crystal  space group  system  functional  remark  result
hydroxylated (-111) surface of monoclinic HfO2, with 2.3 terminal and 2.3 bridging OH per nm², after 4.6 OH per nm² have been exchanged for F  -  one impact of a neutral 25 eV Ar atom, incident at 0° to the surface normal, trajectory 1.81 Å and 0.91 Å from two O atoms at depths of 0.2 Å and 1.0 Å below the top respectively, 0 K slab  r2SCAN+rVV10 on r2SCAN geometries  not checked against measurements; one trajectory, not a mean; too near zero to tell its sign  lasting energy change (of the relaxed slab and whatever left it, at rest, over the untouched slab and the free projectile) 0.00 eV
•N≡Ga2Al center near the Si3N4 interface with polar Al0.25Ga0.75N surfaces  -  1.0 Å into the Al0.25Ga0.75N from interface 2, the N face, (000-1), of Al0.25Ga0.75N against Si3N4, total charge 0, reaction: N-H → bare N + H on a nearby anion  RPBE + transition-state theory with a kT/h prefactor  one path at one site in one model; the bonds that change differ from those named; not checked against measurements  log10 of the zero-point-corrected forward rate per second (at 125 °C) 7.9; log10 of the zero-point-corrected forward rate per second (at 400 °C) 10.2; log10 of the zero-point-corrected reverse rate per second (at 125 °C) -2.0; log10 of the zero-point-corrected reverse rate per second (at 400 °C) 4.3
bare W(110)  -  band of the rock of CH3 bonded to N (the 2nd highest in wavenumber of 3 such; one mode per cell) at the reacting site after the step SiMe3(NMe2) → SiMe3* + NMe2*, 1.1 nm² cell  GGA-PBEsol  not checked against measurements; the product may have lower forms  infrared intensity (per cell, field normal to the surface) 0.0 km/mol
GaInZnO4  R3m, rhombohedral  W-for-Ga substitution, ordered model, q = +3  HSE06 (partly with r2SCAN force constants) + T-matrix  not checked against measurements; the defect's scattering is probably a little low; a charged defect's resonance can depend on the cell's size; the real, disordered material conducts heat much less well  lowest resonant phonon-scattering frequency (sharp or broad, from the scattering phase shifts) 3.0 THz
HfAl  Cmcm  added Hf atom, having taken the site of one Al, which it pushed off  PBEsol + defect scattering theory  not checked against measurements; less reliable, as a host atom has left its site; may depend on the cell's size  residual resistivity in the dilute limit (averaged over directions) 54.8 μΩ cm per at.%
amorphous In-Ga-Zn oxide (In:Ga:Zn = 3:2:1)  -  O atom (of a hydroxyl; neighbours Ga at 1.93 Å (which has 4 O), In at 2.33 Å (6 O), In at 2.60 Å (6 O); H at 0.973 Å; 0.97 Å from the defect) at interstitial H (charge +1; as a hydroxyl; nearest metals Ga at 2.4 Å, Zn at 2.7 Å, In at 2.7 Å, Ga at 2.8 Å and In at 3.2 Å)  r2SCAN ΔSCF  a learned potential made the glass; without the cell's charged background, about 0.2 eV higher per unit of positive charge  core-level O 1s binding-energy shift (relative to its element's mean in the defect-free film) 2.18 eV
reaction vtms* → Si(CH3)3* + CH2CH* on Al/Cu-terminated θ-CuAl2(101)  -  vtms: vinyltrimethylsilane, SiC5H12  rev-vdW-DF2  the surface itself rearranges  C-Si distance in the transition state (breaking bond) 2.52 Å; magnitude of the transition state's imaginary frequency (rigid slab) 96 cm-1; net Bader charge on the adsorbate in the transition state -1.32 e; zero-point correction to the forward barrier -0.02 eV
decomposition of HI* to H* and I* on the (110) surface of Al3Ti, Al-terminated and precovered with 6.4 I per nm²  -  supercell area of 1.4 nm²  RPBE//rev-vdW-DF2  the layer has a lower arrangement that the search missed  activation barrier from the adsorbed reactant 1.19 eV; energy of the transition state relative to the gas-phase reactant 1.24 eV; energy of the transition state less that on the clean surface, both relative to the gas 1.19 eV
surface reaction Al(N(CH3)2)F2(ads) → Al(N(CH3)2)F(ads) + F(ads) on aluminum-terminated NiAl(100)  -  -  harmonic transition-state theory on rev-vdW-DF2  this method missed its lab check on barriers  log10 of the forward rate constant in s⁻¹ (200 °C) 8.1; log10 of the forward rate constant in s⁻¹ (300 °C) 9.0; log10 of the forward rate constant in s⁻¹ (400 °C) 9.6; log10 of the backward rate constant in s⁻¹ (300 °C, per site at unit coverages) 8.7; log10 of the reaction probability per collision from the gas (300 °C) 0.0
Si(100)-(2×1), with one OH and one H on each dimer, and every OH on the same side of the row  -  C atom (in C4H12NSi; bonded to 2 H, N and C; one of 2 alike) of the adsorbed product of the step O-H* + SiH2(NEt2)2 → O-SiH2(NEt2)* + HNEt2, coverage 0.85 per nm²  r2SCAN ΔSCF on r2SCAN+rVV10 geometries  not checked against measurements; the surface is metastable, as it has a lower form; the product may have lower forms  core-level C 1s binding-energy shift (relative to C bonded to 2 H, N and C in gaseous SiH2(NEt2)2) -0.56 eV; initial-state part of the C 1s shift (relative to C bonded to 2 H, N and C in gaseous SiH2(NEt2)2) 0.58 eV; final-state (screening) part of the C 1s shift (relative to C bonded to 2 H, N and C in gaseous SiH2(NEt2)2) -1.14 eV
clean Cu(100) surface  -  O atom (in C5O5W; bonded to C; one of 5 alike) of reacted W(CO)6 (split into C5O5W (on Cu) and CO (on Cu)), at a coverage of 0.99/nm²  r2SCAN+rVV10  other products may be lower  bond length O-C 1.16 Å; height above the adsorbate-free surface's top heavy atom 2.7 Å
CHN(CH)CHCHN* dissociation to CHN(C)CHCHN* + H* on the CoSi2(110) surface exposing both Co and Si  -  -  RPBE//rev-vdW-DF2  -  activation barrier from the adsorbed reactant 0.98 eV
amorphous Ga-Zn oxide (Ga:Zn = 2:1)  -  O atom (neighbours Ga at 1.86 Å (which has 4 O), Ga at 1.88 Å (4 O), Zn at 1.95 Å (4 O); 2.94 Å from the defect) at an O vacancy (charge +2; the missing O was bonded to 2 Ga and 1 Zn; nearest metals Ga at 2.3 Å, Ga at 2.5 Å, Ga at 2.6 Å, Zn at 3.1 Å and Ga at 3.4 Å)  LAK with a full core hole on r2SCAN geometries  such values missed their lab check; a learned potential made the glass  shift of the onset of the O K-edge absorption (relative to the same atom without the defect) 0.01 eV; shift of the centroid of the O K-edge absorption (relative to the same atom without the defect) 0.20 eV
α-quartz SiO2  P3221  Ge on Si's site next to a vacancy of O, net spin 1 μB at charge +1 and 0 μB at charge 0, in a metastable form at charge 0  HSE06 + one-dimensional multiphonon theory  one charge is never the lowest (negative U); such values missed their lab check badly, and real capture can be far faster  direct multiphonon capture cross-section at 300 K (hole capture at charge 0) 4.6e-21 cm²; direct multiphonon capture cross-section at 150 K (hole capture at charge 0) 1.2e-21 cm²; direct multiphonon capture cross-section at 450 K (hole capture at charge 0) 2.2e-20 cm²; direct multiphonon capture coefficient at 300 K (hole capture at charge 0) 2.6e-14 cm³/s; activation energy of the capture cross-section near 300 K (hole capture at charge 0) 0.08 eV
bare InP(110)  -  etch step CCl4(g) → CCl3 (near the surface, with no covalent bond to it) + Cl (on 1 In) (CCl4 breaking its C-Cl bond), 1.47 nm² cell  r2SCAN+rVV10  -  zero-point correction to the activation barrier (from the adsorbed state) -0.03 eV; zero-point correction to the transition-state energy (relative to the separated reactants) -0.01 eV; zero-point correction to the adsorption energy before reaction 0.01 eV; zero-point correction to the reaction energy (from the separated reactants to the product) -0.02 eV
amorphous gallium zinc oxide with an atomic Ga:Zn ratio of 5:1  -  12 Zn atoms, undefected host, quenched structure no. 4  r²SCAN  such values missed their lab check; a learned potential made the glass  mean size of the quadrupole coupling C_Q of ⁶⁷Zn (over all) 23.5 MHz; mean size of the quadrupole coupling C_Q of ⁶⁷Zn (over the 8 bonded to 4 O) 24.5 MHz; mean size of the quadrupole coupling C_Q of ⁶⁷Zn (over the 3 bonded to 5 O) 12.3 MHz